Simulation summary

Mo(110), with half a layer of O in threefold hollows (2×1), surface O atom (bonded to 3 Mo, and to Zr of the adsorbate; 0.1 Å above the adsorbate-free surface's top heavy atom; one of 2 alike) beside intact adsorbed ZrCp(NMe2)3, coverage 0.89 per nm²
functional: PBEsol ΔSCF on r2SCAN+rVV10 geometries
remark: its lab check passed, but had no case like this; at best metastable, as a reacted form is lower
O 1s core-level binding energy (CLBE, Fermi-level reference, aligned to one measured peak): 530.93 eV

diffusion of subsurface Si toward the Al-terminated θ-CuAl₂(001) surface, 1.4 Si atoms/nm², from its most stable site 2.15 to 4.3 Å deep to that on the surface
functional: rev-vdW-DF2
remark: not checked against measurements; a whole plane shifted sideways, so it may depend on the slab's size; metastable, as a structure with a displaced host atom lies lower; a lower route may have been missed; only for the fall into a nearer minimum, so the whole way out may be far slower; rough, as the saddle is mainly a motion of other atoms; the saddle leads to a state with a displaced host atom
rate prefactor ν at 300 °C: 6.3e+12 s⁻¹

SiH₂Cl₂ on Si-terminated C54-TiSi₂(111)
functional: optB88-vdW//rev-vdW-DF2
remark: the same calculation in rev-vdW-DF2 missed its lab check on binding energies; some starts fell apart, so it may be short-lived
ΔG_ads (harmonic approximation, 200 °C, 10 Pa): 0.76 eV
ΔG_ads (harmonic approximation, 300 °C, 10 Pa): 1.00 eV
ΔG_ads (harmonic approximation, 400 °C, 10 Pa): 1.24 eV

gas-phase dissociative electron attachment e⁻ + Cu(acac)(NCMe) → Cu(NCMe) + acac⁻, NCMe: acetonitrile, acac: acetylacetonato
functional: r2SCAN-D4//ωB97X-D3(BJ)
remark: not checked against measurements
thermodynamic threshold (T = 0 K): 1.57 eV

V_O defect in amorphous In-Ga-Zn oxide, In/Ga/Zn = 5/1/3, site-averaged
functional: HSE06 + transition-state theory with r2SCAN prefactors
remark: a learned potential made the glass; not checked against measurements
common logarithm of the vacancy jump frequency in s⁻¹ over the lowest barrier, charge state +2, at 100 °C: 3.6
common logarithm of the vacancy jump frequency in s⁻¹ over the lowest barrier, charge state +2, at 250 °C: 6.2
common logarithm of the vacancy jump frequency in s⁻¹ over the lowest barrier, charge state +2, at 400 °C: 7.7

amorphous In-Ga-Zn oxide (In:Ga:Zn = 3:1:2), In atom (bonded to 5 O; 3.51 Å from the defect) at interstitial H (charge -1; as H on metal; nearest metals In at 1.7 Å, Zn at 2.4 Å, Zn at 2.4 Å, Zn at 2.5 Å and In at 2.8 Å)
functional: HSE06 on r2SCAN geometries
remark: such values missed their lab check, which had only other elements; a learned potential made the glass; usually not the lowest form at this charge
C_Q(¹¹⁵In): 259 MHz

cyclo[CH₂CH₂CH₂CH₂CH₂CH] ring on Si-terminated MoSi₂(112) (tetragonal phase)
functional: rev-vdW-DF2
net Bader charge of the adsorbate: -0.61 e
adsorbate-induced work function change, one adsorbate per 1.24 nm²: -0.25 eV
highest harmonic wavenumber of the adsorbate: 2958 cm-1

second transition state in the aqueous cleavage of the Al-O bond of AlF2(H2O)-OAl(OH)2(H2O) (a cluster model of Al2O3) by H2O2 (keeping its O-O bond), 3 further explicit waters, etchant at 1 mol/L, a path on which the metal first binds the new group; at this point: 2 H transfers
functional: ωB97M-V/SMD//B3LYP-D4
Wiberg index of the scissile Al–O bond to the leaving group: 0.42
q_IAO(central Al): 1.56 e
IAO-derived partial atomic charge on the O being displaced: -0.90 e

amorphous Al₂O₃ surface with an OH density of 7.2 nm⁻², inhibitor layer of imidazole (bound by imidazole → imidazole*), surface cell area 1.11 nm², 0.9 molecules nm⁻²
functional: transition-state theory on optB88-vdW//r2SCAN+rVV10
remark: r2SCAN+rVV10 missed its lab check on layers' densities and losses; one patch of a glass that a learned potential made; the slab has a lower form
log10 of the first-order rate constant for molecular desorption in s⁻¹ at 150 °C: 0.0
log10 of the first-order rate constant for molecular desorption in s⁻¹ at 250 °C: 3.3
log10 of the first-order rate constant for molecular desorption in s⁻¹ at 350 °C: 5.6
log10 of the first-order rate constant for molecular desorption in s⁻¹ at 450 °C: 7.1

diamond cubic silicon [Fd3̄m], interstitial Mg atom, q = +2
functional: DFT-HSE06
separation between the magnesium atom and each of its 4 nearest silicon atoms: 2.49 angstrom
Mg–Si stretching force constant for the 4 nearest Si neighbors: 5.3 eV/Å²
d(Mg–Si) for the 5th–10th nearest Si atoms: 2.77 angstrom
k_stretch(Mg–Si) for the 5th–10th nearest Si: 2.1 eV/Å²

aqueous half-reaction [RuO(H2O)5]²⁺ + e⁻ ⇌ [Ru(OH)2(H2O)4]⁺
functional: ωB97M-V/SMD//B3LYP-D4 with 12 explicit outer waters
remark: the method's mean absolute error on like measurements is 0.19 V
standard-state reduction potential referenced to SHE: 1.09 V

cleavage of the Ge–Ge bond in the Ge cluster model GeH(GeH₃)F-GeH₃ by aqueous HF₂⁻, plus 3 explicit H2O, etchant conc. 1 M, proceeding associatively
functional: ωB97M-V/C-PCM//B3LYP-D4
remark: this method missed its lab check; ωB97M-V's barriers for Ge and SiGe are far above those from measured etch rates
ΔG‡ at 25 °C (maximum rise in G from the reactants or any prior minimum): 149.5 kJ mol⁻¹
decadic logarithm of the Eyring–Polanyi rate per bond in s⁻¹ at 25 °C with etchant at 1 mol dm⁻³: -13.4

CH₃C(C)NH₂* → CH₂C(C)NH₂* + H* on Co(0001)
functional: harmonic transition-state theory on RPBE//rev-vdW-DF2
remark: the program warned about an electronic state
log10(kf/s⁻¹) at 200 °C: 1.0
log10(kf/s⁻¹) at 300 °C: 3.1
log10(kf/s⁻¹) at 400 °C: 4.6
log10 kb (s⁻¹ per site, unit coverages) at 300 °C: 3.8

monoclinic AlCu [C2/m], substitutional Ti impurity at the Al site, Al(4i) site with dNN = 2.50 Å (to Cu), cell angle β = 125°
functional: DFT-r2SCAN
Ω_rel (supercell size: 240 sites): 3.1 Å³
distance from the point-defect atom to the closest copper atom: 2.53 angstrom
distance of the Ti defect atom from the centre of its site: 0.10 angstrom
Q_Bader(Ti), defect atom: 1.34 e

an adatom of N on free-standing monolayer phosphorene
functional: DFT-HSE06
remark: the same atoms are lower as another defect; not checked against measurements
formation energy of the neutral defect relative to gas-phase N₂: 1.73 eV

antifluorite AsRh₂, r2SCAN-relaxed structure
functional: DFT-r2SCAN
ballistic conductance per unit area across the (001) plane: 0.749 ×10¹⁵ S/m²
ballistic conductance per unit area across the (110) plane: 0.712 ×10¹⁵ S/m²
ballistic conductance per unit area across the (111) plane: 0.725 ×10¹⁵ S/m²